DFT results

formula; space group; case; method; number of N atoms inserted per formula unit
V3Os; #225; element: N; the filling of voids (a learned potential's choice of filling); 2